First-principles data

When a P atom (bonded to 3 H, and to Si of the surface) of intact adsorbed PH3 on bare (10-10)-oriented β-Si$_3$N$_4$ surface (adsorption density 0.76 nm⁻²) is calculated with PBEsol ΔSCF on r²SCAN+rVV10 geometries (remark: not checked against measurements), the ΔBE(P 2p3/2) vs. gas-phase PH$_3$ (reference P bonded to 3 H) is 1.75 eV.
We ran RPBE ΔSCF on r²SCAN+rVV10 geometries on a P atom (bonded to 3 Cl, and to Ir of the surface) of intact adsorbed PCl3 on bare Ir(111) surface (adsorption density 0.98 nm⁻²) (remark: not checked against measurements; at best metastable, as a reacted form is lower) and found that its XPS chemical shift of P 2p3/2 vs. P bonded to 3 Cl in PCl$_3$(g) (adsorbate-free surface work function added) is -2.05 eV.